WS2 (tungsten disulfide), recoil event initiated on the sulfur sublattice, 2H polytype, bonded to 3 W, 150-atom cell at 0 K, at r2SCAN+rVV10's lattice, kicked about 3° off the line of one of its bonds, away from that neighbour, 98° from pointing at a bonded neighbour, 133° from the c axis, on a line that passes 0.3 Å from the S atom 4.8 Å ahead, one trajectory after a recoil of 9.95 eV
functional: r2SCAN molecular dynamics
time of maximum potential energy: 71.3 fs
distance of the primary knock-on atom (PKA) from its initial position when the potential energy is highest: 2.85 Å
minimum S–S pair separation r_min attained in the simulation box: 1.78 Å
closest approach between any sulfur atom and any tungsten atom in the cell: 2.17 Å
minimum W–W pair separation r_min attained in the simulation box: 2.96 Å

Si (silicon) (Fd-3m), recoil event initiated on the silicon sublattice, bonded to 4 Si, 144-atom cell at 0 K, kicked about 3° off [100], 52° from pointing at a bonded neighbour, on a line that passes 1.9 Å from the Si atom 1.4 Å ahead, one trajectory after a recoil of 15.7 eV
functional: r2SCAN molecular dynamics
time of maximum potential energy: 101.7 fs
distance of the primary knock-on atom (PKA) from its initial position when the potential energy is highest: 3.69 Å
minimum Si–Si pair separation r_min attained in the simulation box: 1.96 Å